First-principles data

crystal  space group  method  result
Sc$_{2}$MnCuC  P4/mmm  r2SCAN  carbon 2p occupation number per atom 3.6; DOS-weighted average of E − E$_{F}$ over occupied C 2p states -3.14 eV
LuSBr  Pmmn  r²SCAN+rVV10  lutetium 5d occupation number per atom 1.8; lutetium 4f occupation number per atom 14; VBM-referenced center of mass of the occupied Lu 4f partial DOS -3.60 eV; sulfur 3p occupation number per atom 4.7; VBM-referenced center of mass of the occupied S 3p partial DOS -1.76 eV; bromine 4p occupation number per atom 5.3
Y2NpO6  P42/mnm  r²SCAN+U  yttrium 4d occupation number per atom 1.1; VBM-referenced center of mass of the occupied Y 4d partial DOS -2.37 eV; neptunium 6d occupation number per atom 1.6; VBM-referenced center of mass of the occupied Np 6d partial DOS -3.03 eV; neptunium 5f occupation number per atom 3.5; VBM-referenced center of mass of the occupied Np 5f partial DOS -1.30 eV
La$_{2}$Fe$_{5}$B$_{4}$  Fmmm  r2SCAN  boron 2p occupation number per atom 2.6; DOS-weighted average of E − E$_{F}$ over occupied B 2p states -3.12 eV
SnAs2Se4  Cmcm  r2SCAN  tin 5s occupation number per atom 1.9; VBM-referenced center of mass of the occupied Sn 5s partial DOS -5.79 eV; tin 5p occupation number per atom 1.8; arsenic 4s occupation number per atom 1.9; VBM-referenced center of mass of the occupied As 4s partial DOS -10.41 eV; arsenic 4p occupation number per atom 2.7
CaNb$_{2}$Al$_{4}$  I4/mmm  r2SCAN  niobium 4d occupation number per atom 4.5; DOS-weighted average of E − E$_{F}$ over occupied Nb 4d states -1.89 eV; aluminum 3p occupation number per atom 2.3; DOS-weighted average of E − E$_{F}$ over occupied Al 3p states -2.71 eV
C$_{12}$H$_{16}$AuNS  P$\bar{1}$  r²SCAN+rVV10  carbon 2p occupation number per atom 2.9; VBM-referenced center of mass of the occupied C 2p partial DOS -5.23 eV; sulfur 3p occupation number per atom 4.4; VBM-referenced center of mass of the occupied S 3p partial DOS -2.44 eV
ZnCo$_{3}$(P$_{2}$O$_{7}$)$_{2}$  P2$_{1}$/c  r²SCAN+U  zinc 3d occupation number per atom 10; VBM-referenced center of mass of the occupied Zn 3d partial DOS -5.29 eV; cobalt 3d occupation number per atom 7.2; VBM-referenced center of mass of the occupied Co 3d partial DOS -2.47 eV; phosphorus 3p occupation number per atom 1.1; VBM-referenced center of mass of the occupied P 3p partial DOS -6.20 eV
BaAg$_{2}$  P6/mmm  r2SCAN  barium 5p occupation number per atom 6.0; DOS-weighted average of E − E$_{F}$ over occupied Ba 5p states -14.28 eV; silver 4d occupation number per atom 9.9; DOS-weighted average of E − E$_{F}$ over occupied Ag 4d states -4.96 eV
ScTi2AlN  P4/mmm  r2SCAN  scandium 3d occupation number per atom 1.9; DOS-weighted average of E − E$_{F}$ over occupied Sc 3d states -2.41 eV; titanium 3d occupation number per atom 2.8; DOS-weighted average of E − E$_{F}$ over occupied Ti 3d states -2.03 eV; aluminum 3p occupation number per atom 2.6; DOS-weighted average of E − E$_{F}$ over occupied Al 3p states -2.39 eV
Zr$_{5}$ZnBi$_{3}$  P6$_{3}$/mcm  r2SCAN  bismuth 6p occupation number per atom 3.5; DOS-weighted average of E − E$_{F}$ over occupied Bi 6p states -3.68 eV
TlEr$_{2}$Cu$_{3}$S$_{5}$  Cmcm  r2SCAN  thallium 6s occupation number per atom 1.9; VBM-referenced center of mass of the occupied Tl 6s partial DOS -4.83 eV; thallium 6p occupation number per atom 0.9; erbium 5d occupation number per atom 2.0; copper 3d occupation number per atom 9.7; VBM-referenced center of mass of the occupied Cu 3d partial DOS -2.03 eV